Computed values

[DFT (r2SCAN)] rhombohedral ScNiRu2Ga4 [R-3m]: avg. Bader charge (Sc) = 1.53 e, avg. Bader charge (Ni) = -0.20 e, avg. Bader charge (Ru) = -0.96 e, avg. Bader charge (Ga) = 0.15 e
[DFT (r2SCAN)] Mg2Rh4InSn [P4/mmm]: avg. Bader charge (Mg) = 1.61 e, avg. Bader charge (Rh) = -1.07 e, avg. Bader charge (In) = 0.50 e, avg. Bader charge (Sn) = 0.55 e
[DFT (r2SCAN)] tetragonal HfIr2Pd [P4/mmm]: avg. Bader charge (Hf) = 1.88 e, avg. Bader charge (Ir) = -0.75 e, avg. Bader charge (Pd) = -0.39 e
[DFT (r2SCAN)] rhombohedral BaSn3 [R-3m]: avg. Bader charge (Ba) = 1.20 e, avg. Bader charge (Sn) = -0.40 e
[DFT (r2SCAN)] triclinic CaTh(PO4)2 [P-1]: avg. Bader charge (Ca) = 1.68 e, avg. Bader charge (Th) = 2.94 e, avg. Bader charge (P) = 3.88 e, avg. Bader charge (O) = -1.55 e
[r2SCAN+U] triclinic CaFeP2O7 [P-1]: avg. Bader charge (Ca) = 1.67 e, avg. Bader charge (Fe) = 1.54 e, avg. Bader charge (P) = 3.88 e, avg. Bader charge (O) = -1.57 e
[DFT (r2SCAN)] triclinic Hg2OsF8 [P-1]: avg. Bader charge (Hg) = 1.33 e, avg. Bader charge (Os) = 2.41 e, avg. Bader charge (F) = -0.63 e
[DFT (r2SCAN)] orthorhombic TiRh [Cmcm]: avg. Bader charge (Ti) = 1.48 e, avg. Bader charge (Rh) = -1.48 e
[r2SCAN+rVV10] monoclinic Rb2ZrCl4F2 [C2/m]: avg. Bader charge (Rb) = 0.89 e, avg. Bader charge (Zr) = 2.62 e, avg. Bader charge (Cl) = -0.72 e, avg. Bader charge (F) = -0.76 e
[DFT (r2SCAN)] monoclinic BaCu3Zn9 [C2/m]: avg. Bader charge (Ba) = 1.12 e, avg. Bader charge (Cu) = -0.26 e, avg. Bader charge (Zn) = -0.04 e
[DFT (r2SCAN)] GeTe2O6 [C2/c]: avg. Bader charge (Ge) = 2.50 e, avg. Bader charge (Te) = 2.45 e, avg. Bader charge (O) = -1.23 e
[r2SCAN+rVV10] monoclinic Ba2P2Se6 [P2_1/c]: avg. Bader charge (Ba) = 1.49 e, avg. Bader charge (P) = 0.42 e, avg. Bader charge (Se) = -0.64 e
[r2SCAN+rVV10] orthorhombic Sr2CdAs2 [Cmc2_1]: avg. Bader charge (Sr) = 1.42 e, avg. Bader charge (Cd) = 0.26 e, avg. Bader charge (As) = -1.55 e
[DFT (r2SCAN)] monoclinic Mg3ZnBi [P2_1/m]: avg. Bader charge (Mg) = 1.44 e, avg. Bader charge (Zn) = -1.87 e, avg. Bader charge (Bi) = -2.44 e
[r2SCAN+rVV10] hexagonal ordered NbTe1.5Se0.5 [P-6m2]: avg. Bader charge (Nb) = 1.29 e, avg. Bader charge (Te) = -0.59 e, avg. Bader charge (Se) = -0.81 e
[r2SCAN+rVV10] orthorhombic ordered BPNBr2Cl3 [Cmce]: avg. Bader charge (B) = 1.96 e, avg. Bader charge (P) = 3.15 e, avg. Bader charge (N) = -2.19 e, avg. Bader charge (Br) = -0.59 e, avg. Bader charge (Cl) = -0.58 e
[DFT (r2SCAN)] La4PdGa3 [Pmm2]: avg. Bader charge (La) = 1.24 e, avg. Bader charge (Pd) = -1.44 e, avg. Bader charge (Ga) = -1.18 e
[DFT (r2SCAN)] Rh5CuIn6 [P2/m]: avg. Bader charge (Rh) = -0.72 e, avg. Bader charge (Cu) = -0.11 e, avg. Bader charge (In) = 0.62 e
[DFT (r2SCAN)] rhombohedral Nb2Fe3Ir [R-3m]: avg. Bader charge (Nb) = 1.01 e, avg. Bader charge (Fe) = -0.08 e, avg. Bader charge (Ir) = -1.78 e
[DFT (r2SCAN)] monoclinic Y2IrGe [P2_1/m]: avg. Bader charge (Y) = 1.66 e, avg. Bader charge (Ir) = -2.10 e, avg. Bader charge (Ge) = -1.22 e
[DFT (r2SCAN)] orthorhombic MnFe14Si [Cmmm]: avg. Bader charge (Mn) = 0.29 e, avg. Bader charge (Fe) = 0.01 e, avg. Bader charge (Si) = -0.39 e
[DFT (r2SCAN)] tetragonal TaPt12Al3 [P4/mmm]: avg. Bader charge (Ta) = 1.88 e, avg. Bader charge (Pt) = -0.69 e, avg. Bader charge (Al) = 2.12 e
[DFT (r2SCAN)] BiZn2ScO6 [R3]: avg. Bader charge (Bi) = 2.61 e, avg. Bader charge (Zn) = 1.35 e, avg. Bader charge (Sc) = 2.14 e, avg. Bader charge (O) = -1.24 e
[DFT (r2SCAN)] rhombohedral Fr2LiPd3F12 [R-3m]: avg. Bader charge (Fr) = 0.96 e, avg. Bader charge (Li) = 0.93 e, avg. Bader charge (Pd) = 1.62 e, avg. Bader charge (F) = -0.64 e